Simulation summary

Cu₄In₃Sn₃ (P3m1, #156), constrained to the Au₄In₃Sn₃ lattice
functional: BEEF-vdW
remark: doubtful
density of states within about 0.2 eV of the Fermi energy: 0.388 states/eV per atom

RbGeO (I4/mmm, #139)
functional: mTASK
density of states within about 0.2 eV of the Fermi energy: 0.157 states/eV per atom

TiSi3NbC5 (P3m1), +0.5% uniaxial strain along [0001]
functional: PBEsol
density of states within about 0.2 eV of the Fermi energy: 0.317 states/eV per atom
E_strain: 0.241 meV/atom
uniaxial stress (+ tensile, − compressive): 1.613 GPa

Ti2TaSn (P42/mmc), +1% biaxial strain in the (001) plane
functional: r²SCAN+SOC
density of states within about 0.2 eV of the Fermi energy: 1.533 states/eV per atom
E_strain: 3.184 meV/atom
average in-plane normal stress (+ tensile, − compressive): 2.641 GPa

NbNi3 (Pmmn)
functional: HSE06
density of states within about 0.2 eV of the Fermi energy: 0.399 states/eV per atom

A15 Zr₃Au (Pm-3n, #223)
functional: HSE06
density of states within about 0.2 eV of the Fermi energy: 0.588 states/eV per atom

PtSnMoS₆ (P3m1, #156)
functional: HSE06
density of states within about 0.2 eV of the Fermi energy: 0.100 states/eV per atom

Ba₂Au₃Pb₄As (P-4m2, #115), constrained to the Ba₂Au₃Sn₄As lattice
functional: vdW-DF-cx
density of states within about 0.2 eV of the Fermi energy: 0.398 states/eV per atom